First-principles data

| crystal | space group | system | functional | remark | result |
|---|---|---|---|---|---|
| trigonal V6C5 | - | - | r2SCAN | - | ratio of the second-greatest to the greatest of the three principal plasma energies 1; share of sunlight that a flat surface absorbs 42 %; transmittance of daylight through a film 10 nm thick 24 %; plasmonic quality −ε1/ε2 at 633 nm 0.04; reflectance at 633 nm 56 %; contrast of the reflectance between polarisations at 633 nm 4 points |
| β-CuNa2P2O7 | - | - | r²SCAN+U | - | density 3.09 g/cm³; energy above competing phases -13 meV/atom |
| BeZnSi2N4 | I-4 | - | Boltzmann equation in r²SCAN | - | share of the lattice thermal conductivity that is tunnelling between modes at 300 K by the Boltzmann equation in r2SCAN 0.23 %; ratio of the best direction's lattice thermal conductivity to the worst's at 300 K by the Boltzmann equation in r2SCAN 1.26; lattice thermal conductivity in its worst direction at 300 K by the Boltzmann equation in r2SCAN 48.90 W/(m K); mean width of the phonons, as a share of their frequency, at 300 K by the Boltzmann equation in r2SCAN 0.35 %; mean lattice thermal conductivity at 300 K by the Boltzmann equation in r2SCAN 53.07 W/(m K); mean lattice thermal conductivity in r2SCAN at 300 K in grains of 50 nm 14.5 W/(m K) |
| V2Al4O9 | P-3c1 | - | r²SCAN+U | - | bulk modulus 245 GPa |
| HgC4F6 | P-1 | (1-21) surface | r²SCAN+rVV10 | - | surface energy 0.2 J/m² |
| BeAl2SiN4 | Pc | - | r2SCAN | - | net magnetic moment 0.0 μB per atom |
| Nb4Sr3Li2O13 | I4/mmm | - | r2SCAN | - | spin polarisation of the current, negative for the minority spin 0.00 %; lowest plasma frequency of any direction 0.09 eV; highest plasma frequency of any direction 3.61 eV; resistivity times mean free path 30.0 10⁻¹⁶ Ω m²; resistivity times mean free path, along the best axis 20.0 10⁻¹⁶ Ω m²; root-mean-square Fermi velocity 5.12 10⁵ m/s |
| CoMn | R-3m | - | r2SCAN | - | bulk modulus 131 GPa |
| Ti2Mg3O7 | Cmc2_1 | - | r2SCAN | - | lattice thermal conductivity in its best direction at 300 K by the Boltzmann equation in r2SCAN 4.07 W/(m K) |
| CoFe3 | P4/mmm | (112) surface | r2SCAN | - | work function 4.2 eV |
| Zr3N | P6322 | (30-31) surface | r2SCAN | - | work function 3.0 eV |
| InPd2La2 | P4/mbm | - | anisotropic Eliashberg theory in r²SCAN | - | superconducting temperature by anisotropic Eliashberg theory in r2SCAN 1.5 K |
| Ni4HfAs2 | P4_2/mnm | (211) surface, no spin | r2SCAN | - | work function 4.6 eV |
| In4Au3Sr2 | P-62m | (10-10) surface | r2SCAN | - | surface energy 0.8 J/m² |
| Nb2SnZnO8 | C2/c | - | r2SCAN | - | density 6.02 g/cm³; energy above competing phases 7 meV/atom; cohesive energy 5.81 eV/atom |
| 413 MAX phase Ti4AlN3 | - | wavelength: 633, thickness: 10 | r²SCAN, for the best-conducting or the mean polarisation | above a zero of ε1 at 1.24 eV that is too damped to count | energy of the lowest plasmon for the best-conducting or the mean polarisation 13.58 eV |